First-principles data

* Ni adatom on free-standing 1H-MoSe2 monolayer with a MoSe_3 vacancy cut from the upper face, one Mo removed with three of its Se neighbours: rev-vdW-DF2 on r2SCAN+rVV10 geometries (remark: the same calculation in r2SCAN+rVV10 missed its lab check) binding energy (at its deepest site, against the free atom, positive if bound) 5.10 eV, energy relative to an adatom on the pristine sheet (at its deepest site) -2.09 eV